Simulation summary

Within RPBE//r2SCAN+rVV10, the reaction Al* + 3 F* + 2 Ga(NMe2)3(g) → Al vacancy + AlF(NMe2)2(g) + 2 GaF(NMe2)2(g) at a top Al atom (originally bonded to 4 F and 2 O) on amorphous-phase AlOF (in a rebuilt form of the surface, 1.39 nm² cell) (remark: r2SCAN+rVV10 missed its lab check on which materials etch; one site of one small amorphous model) is found to have a total reaction energy per atom removed of 3.32 eV.
The reaction In* + 3 HCl(g) + PEt3(g) → In vacancy holding 3 H + InCl3(PEt3)(g) at a top In atom (originally bonded to 5 O) on adsorbate-free In2O3(111) (bixbyite) (1.78 nm² cell) was studied in ωB97M-V//r2SCAN+rVV10 (remark: not checked against measurements; the last uptake includes an O atom's return to its site), where its total reaction energy per atom removed equals -3.00 eV.
Within HSE06-D3(BJ)//r2SCAN+rVV10, the etch reaction ZrF4(s) + Hdmae(g) → ZrF3(dmae)(g) + HF(g) (dmae = 2-dimethylaminoethoxide) of bulk ZrF4 (space group C2/c) (remark: only r2SCAN+rVV10 has a lab check's verdict) is found to have a total reaction energy per atom removed of 2.04 eV.
Within r2SCAN+rVV10, the reaction Zn* + 2 F* + PMe3(g) → Zn vacancy + ZnF2(PMe3)(g) at a top Zn atom (originally bonded to 4 F and 1 O) on fluorinated ZnO(10-10) in the wurtzite structure, 11.9×10¹⁴ F/cm² (1.34 nm² cell) (remark: not checked against measurements; the surface is metastable, as it has a lower form) is found to have a total reaction energy per atom removed of 1.63 eV.
The reaction In* + 3 F* + H(Me2amd)(g) → In vacancy + InF2(Me2amd)(g) + HF(g) (Me2amd = N,N'-dimethylacetamidinate) at a top In atom (originally bonded to 6 F) on InF3(01-12) facet (1.17 nm² cell) was studied in HSE06-D3(BJ)//r2SCAN+rVV10 (remark: r2SCAN+rVV10 missed its lab check on which materials etch), where its total reaction energy per atom removed equals 4.05 eV.
The reaction Al* + 3 F* + 2 Hacac(g) → Al vacancy + AlF(acac)2(g) + 2 HF(g) at a top Al atom (originally bonded to 3 O and 3 F) on fluorinated α-Al2O3(0001), with 15.3 F per nm² (1.37 nm² cell) was studied in r2SCAN+rVV10 (remark: this method missed its lab check on which materials etch), where its total reaction energy per atom removed equals 3.75 eV.
The etch reaction HfF4(s) + 4 HCOOH(g) → Hf(HCOO)4(g) + 4 HF(g) of crystalline HfF4 (space group C2/c) was studied in rev-vdW-DF2//r2SCAN+rVV10 (remark: only r2SCAN+rVV10 has a lab check's verdict), where its total reaction energy per atom removed equals 2.89 eV.
Within RPBE//r2SCAN+rVV10, the reaction Hf* + 4 F* + Al(CH3)3(g) → Hf vacancy + HfF3(CH3)(g) + AlF(CH3)2(g) at a top Hf atom (originally bonded to already come out onto the surface, 6.3 Å from its site, and has 6 F) on surface-fluorinated monoclinic HfO2(-111) (F coverage: 18.3 atoms/nm²) (in a rebuilt form of the surface, 1.31 nm² cell) (remark: r2SCAN+rVV10 missed its lab check on which materials etch; the surface has many rebuilt forms, and lower ones may exist; the surface is metastable, as it has a lower form) is found to have a total reaction energy per atom removed of 1.18 eV.